{"compound": "α-quartz silicon(IV) oxide", "space_group": "P3₂21", "system": "v_Si center, charge -3, spin 1/2, about C1 symmetry, nucleus: O with 2 Si at 1.58 to 1.82 Å, part of the defect, 2.97 Å from the atom with the most spin", "method": "HSE06", "remark": "HSE06, which gave the structure, may spread the hole too far", "isotropic hyperfine interaction with the oxygen-17 nucleus [MHz]": 0.64, "axial component of the ¹⁷O hyperfine tensor, (A∥ − A_iso)/2 [MHz]": -0.23, "¹⁷O CQ [MHz]": -5.91, "η": 0.17, "net spin within the atom's Voronoi cell [electrons]": -0.001}
{"compound": "a-InGaZnO₄ (cooling rate 3 K/ps)", "system": "Zn atom (bonded to 4 O at 1.94 to 1.99 Å), defect-free, quenched sample 1", "method": "r2SCAN with semicore states", "remark": "such values missed their lab check; a learned potential made the glass", "⁶⁷Zn quadrupole coupling constant (C_Q) [MHz]": -21.3}